Compound, Symmetry, Case, Functional, Remark, Result, measured
sodium mercury fluoride NaHgF3, "R3c, No. 161", "(11-20) surface plane, 5.9 Å slab", r²SCAN+D3(BJ)-ATM, -, surface energy per unit area 0.39 J/m2, -
MoO2Cl2, "Pmc21, No. 26", "two-dimensional (2D) nanosheet, thickness of 2 layers", DFT (LDA), -, electron affinity χ 6.06 eV, -
barium zirconium ruthenium oxide Ba2ZrRuO6, "I4/mmm, No. 139", "F replacing O (FO), 1/18 substitution", DFT (LDA), -, density of states N(E) averaged over approximately EF ± 0.4 eV 0.358 states/eV per atom; spin polarization P close to the Fermi level -44.99 %; M_tot per cell 4.941 Bohr magnetons; largest on-site spin moment 1.199 Bohr magnetons, -
VCo3, -, "(0001) film, about 14 Å thick, with Ni for the outermost Co", optB88-vdW, -, density of states N(E) averaged over approximately EF ± 0.2 eV 0.917 states/eV per atom, -
Nb2Cu4AlGa intermetallic, "P4/mmm, No. 123", -, hybrid DFT (HSE06), -, density of states N(E) averaged over approximately EF ± 0.4 eV 0.371 states/eV per atom, -
LaIrSbO, "P4/nmm, No. 129", "(100) surface plane, 12.6 Å slab", DFT (r2SCAN), -, density of states N(E) averaged over approximately EF ± 0.2 eV 0.262 states/eV per atom, -
Ba4GeBr4, "C2/m, No. 12", "neutral Ba vacancy (VBa) (next to 5 Br and 1 Ge), 27-atom supercell", DFT (r2SCAN), "doubtful: the moment doesn't fit the electron count, so bands are partly filled on this k-mesh", M_tot per cell 1 Bohr magnetons; largest on-site spin moment 0.518 Bohr magnetons, -
AcFBrI, "R3m, No. 160", "two-dimensional (2D) nanosheet, 1L", LDA (VWN), -, electron effective mass m* 0.52 m_e, -
copper indium gallium selenide CuInGa4Se8, "P-42m, No. 111", "neutral interstitial Ga (Ga_i), 28-atom simulation cell, with respect to the elemental phases", r²SCAN+D4, -, formation enthalpy 2.39 eV, -
Nb6CP2, "C2/m, No. 12", "vanadium replacing Nb (14-fold site), 1/18 substitution", DFT (LDA), doubtful: it includes the strain energy of another functional's geometry, energy of substitution 0.55 eV, -
Pt7Ag4 intermetallic, "C2/m, No. 12", -, DFT (PBEsol), -, density of states N(E) averaged over approximately EF ± 0.4 eV 0.769 states/eV per atom, -
Ba2MgB2S6, C2/m, -, DFT (PBEsol), -, compression modulus 45 GPa, -
Hf4RhPd3 intermetallic, "Pm, No. 6", "Ni replacing Pd (NiPd) (site 2 of 3), 1/12 substitution", DFT (r2SCAN), -, energy of substitution 0.52 eV, -
Cs2Rb2K4Pd3PtTe8, "P1, No. 1", -, rev-vdW-DF2, -, harmonic mean of the directional hole effective masses 0.700 m_e, -
PtPdNi2 intermetallic, "R3m, No. 160", -, EAM (force field), -, G_Hill 51.95 GPa; VRH Young's modulus 141.8 GPa; single-crystal elastic constant C11 260.1 GPa; single-crystal elastic constant C12 155.6 GPa; single-crystal elastic constant C13 120.1 GPa; single-crystal elastic constant C33 262.3 GPa, -
NaPdPS4, "Fmmm, No. 69", -, B1WC, -, theoretical largest gap near EF 2.209 eV; theoretical E_gap (HOMO-LUMO) 2.209 eV, -
nickel cadmium fluoride NiCdF6, "R-3, No. 148", -, DFT (r2SCAN), doubtful: two programs disagree under PBEsol, reflectance at 589 nm 19.21 %; n(589 nm) 2.559; imaginary refractive index (589 nm) 0.056, -
VNICl3, "P-1, No. 2", "two-dimensional (2D) nanosheet, 1L", rVV10, -, ionization potential (IP) 6.70 eV, -
Ru2Cu3Al10 intermetallic, "P-1, No. 2", "neutral antisite Al on the Cu sublattice (AlCu) (site 2 of 2), 30-atom simulation cell, with respect to the elemental phases", DFT (r2SCAN), -, formation enthalpy 0.82 eV, -
scandium hafnium nitride ScHfN2, "P4/mmm, No. 123", "(110) surface plane, 11.2 Å slab", optB86b-vdW, -, workfunction 2.33 eV, -
Ti5Se4, I4/m, "Ce substituting for Ti (12-fold site), 1 in 15", DFT (PBEsol), -, density of states N(E) averaged over approximately EF ± 0.4 eV 0.751 states/eV per atom, -
TiNiAl5 intermetallic, "R3m, No. 160", "Si replacing Al (SiAl) (site 5 of 5), 1/20 substitution", mBEEF, doubtful: it includes the strain energy of another functional's geometry, energy of substitution 0.21 eV, -
Ir2RhPt12, I4/m, -, PET-OMat-S (machine-learned potential), -, elastic Debye temperature θD 243.1 K, -
Rb2TeBr6, "I4/m, No. 87", "(101) surface plane, 18.6 Å slab", TASK, -, ionization potential (IP) 6.26 eV, -
Sc4ZrCu, P4/mmm, -, r²SCAN+rVV10, -, density of states N(E) averaged over approximately EF ± 0.4 eV 1.219 states/eV per atom, -
Cu4Al, P21/m, "(010) surface, 8.3 Å film", hybrid DFT (HSE06), -, theoretical band gap Eg 0.00 eV, -
SiO2, "P6322, No. 182", -, DD-RSH-CAM, -, theoretical largest gap near EF 10.97 eV; theoretical E_gap (HOMO-LUMO) 10.97 eV, "SiO2 (hexagonal, P3121): band gap 8.9 eV (direct)"
Co2Cu5, Immm, "(100) surface, 6.1 Å film", DFT (PBEsol), -, magnetization M 0.46 Bohr magnetons per atom, -
Sc2Cu2Bi intermetallic, "P4/mbm, No. 127", "(101) surface plane, 8.4 Å slab", hybrid DFT (HSE06), -, density of states N(E) averaged over approximately EF ± 0.2 eV 0.449 states/eV per atom, -
Sc2PdAg intermetallic, "P4/mmm, No. 123", "(110) surface plane, 11.7 Å slab", vdW-DF3-opt2, -, theoretical band gap Eg 0.00 eV, -
La2Sc intermetallic, "R32, No. 155", "(10-10) surface plane, 7.1 Å slab", DFT (r2SCAN), -, surface energy per unit area 0.86 J/m2, -
AuCuIn4 intermetallic, "P4/mmm, No. 123", "(101) surface plane, 11.1 Å slab", DFT (r2SCAN), -, workfunction 4.17 eV, -